Calculated properties

La1 Np2 Te6 Tl3 (space group C2/m, no. 12) was studied in r2SCAN+rVV10, where its electron occupation of the 6s subshell per thallium atom equals 1.9, its thallium 6s band centre (filled states only, valence band top at zero) equals -5.02 eV, its electron occupation of the 6p subshell per thallium atom equals 1.0, its electron occupation of the 5d subshell per lanthanum atom equals 1.9, its electron occupation of the 4f subshell per lanthanum atom equals 0.2 and its lanthanum 4f band centre (filled states only, valence band top at zero) equals -1.57 eV.
Ca2Au2Ga3 (space group C2/m) was studied in DFT (r2SCAN), where its volume equals 21 Å³/atom.
Cl2 F5 Hg2 Rb3 (space group I4/mmm, no. 139) was studied in DFT (r2SCAN), where its ⟨V_Bader⟩(Rb) equals 26.3 Å3, its ⟨V_Bader⟩(Hg) equals 17.8 Å3, its ⟨V_Bader⟩(Cl) equals 35.0 Å3 and its ⟨V_Bader⟩(F) equals 15.6 Å3.
Within r2SCAN+rVV10, C14H8Cl2N4O2 (space group C2/m, no. 12) is found to have an electron occupation of the 2p subshell per nitrogen atom of 3.7, a nitrogen 2p band centre (filled states only, valence band top at zero) of -3.33 eV, an electron occupation of the 3p subshell per chlorine atom of 5.1 and a chlorine 3p band centre (filled states only, valence band top at zero) of -2.65 eV.
Within r2SCAN+U, Co3 Cs2 F12 Sr1 (space group C2/m, no. 12) is found to have an average partial charge on cesium by Bader partitioning of 0.94 e, an average partial charge on strontium by Bader partitioning of 1.73 e, an average partial charge on cobalt by Bader partitioning of 1.85 e and an average partial charge on fluorine by Bader partitioning of -0.76 e.
Cs3 Rb1 Te2 (space group P-4m2, no. 115) was studied in hybrid DFT (HSE06), where its calculated smallest direct band-gap energy E_g,dir equals 2.63 eV, its calculated E_g^SOC equals 2.42 eV and its calculated direct gap E_g,dir with spin-orbit coupling included equals 2.44 eV.
CmI2Cl (space group C2/m) was studied in hybrid DFT (HSE06), where its calculated smallest direct band-gap energy E_g,dir equals 4.03 eV and its calculated E_g^SOC equals 3.53 eV.
Cs2 O4 P1 (space group P2_1/m, no. 11) was studied in hybrid DFT (HSE06), where its calculated energy gap equals 1.2 eV.
Within r2SCAN shifted to the HSE06 gap, LaPtCrO6 (space group P-31c) is found to have an ordinary refractive index at 589 nm of 1.63 and a n_c(589 nm) of 2.23.
Al2 Co3 Ga1 (space group P4/mmm, no. 123) was studied in DFT (r2SCAN), where its electric field gradient V_zz at Ga equals 0.96 ×10²¹ V/m², its electric field gradient asymmetry η at the gallium nucleus equals 0.70, its unsigned quadrupole coupling constant (QCC) of Ga equals 3.96 MHz, its highest-frequency Ga NQR line equals 2.14 MHz, its electric field gradient V_zz at Al equals 0.27 ×10²¹ V/m² and its electric field gradient asymmetry η at the aluminum nucleus equals 0.73.
C4H12N2S2Zn (space group C2/c, no. 15) was studied in hybrid DFT (HSE06), where its calculated smallest direct band-gap energy E_g,dir equals 5.31 eV and its calculated E_g^SOC equals 5.20 eV.
Within DFT (r2SCAN), La4 P6 Rh7 (space group Im-3m, no. 229) is found to have a volume of 18 Å³/atom.
Within DFT (r2SCAN), BaZrO3 (space group Imma) is found to have a splitting of the top two valence bands of 0.00 eV.
Within r2SCAN+U, Na2Tl2CoF6 (space group C2/m) is found to have an average partial charge on sodium by Bader partitioning of 0.90 e, an average partial charge on thallium by Bader partitioning of 0.83 e, an average partial charge on cobalt by Bader partitioning of 1.52 e and an average partial charge on fluorine by Bader partitioning of -0.83 e.
Eu2 O7 V2 (space group C2/m, no. 12) was studied in hybrid DFT (HSE06), where its calculated smallest direct band-gap energy E_g,dir equals 0.77 eV.
Within DFT (r2SCAN), Au1 Ba2 Pt1 Zn1 (space group P2_1/m, no. 11) is found to have a worst-axis resistivity scaling figure of merit ρ_0 × λ of 44.2 ×10⁻¹⁶ Ω m².
Within DFT (r2SCAN), AgAuF7 (space group Pnma) is found to have a hole effective mass along the a axis of 0.95 m_0 and a hole effective mass along the b axis of 42 m_0.
Au4 Si1 (space group C222_1, no. 20) was studied in hybrid DFT (HSE06), where its calculated E_g^SOC equals 0.00 eV.
Within DFT (r2SCAN), t-sodium tetrathioantimonate is found to have a m_e* in the ab plane of 1.1 m_0 and an electron effective mass along c of 1.0 m_0.
Au3 Ba1 Ga4 (space group P4/mmm, no. 123) was studied in DFT (r2SCAN), where its electron occupation of the 5p subshell per barium atom equals 6.0, its Ba 5p-band center vs. E_F (occupied states) equals -13.55 eV, its electron occupation of the 5d subshell per gold atom equals 9.6, its Au 5d-band center vs. E_F (occupied states) equals -5.13 eV, its electron occupation of the 4s subshell per gallium atom equals 1.4 and its Ga 4s-band center vs. E_F (occupied states) equals -6.04 eV.
FrIn4Br5 (space group C2/m) was studied in r2SCAN+rVV10, where its electric field gradient V_zz at Fr equals 8.31 ×10²¹ V/m² and its electric field gradient asymmetry η at the francium nucleus equals 0.92.
Within DFT (r2SCAN), Cm2WN4 (space group Fddd) is found to have a calculated smallest direct band-gap energy E_g,dir of 1.32 eV.
Within DFT (r2SCAN), Al5 Ba20 O44 Ru7 (space group Pm, no. 6) is found to have a net magnetization of 0.0 μB per atom.
Au2 Ga13 (space group P-1, no. 2) was studied in DFT (r2SCAN), where its Au 5d partial density of states at the Fermi level per eV per Au atom equals 0.075, its Ga 4s partial density of states at the Fermi level per eV per Ga atom equals 0.081 and its Ga 4p partial density of states at the Fermi level per eV per Ga atom equals 0.29.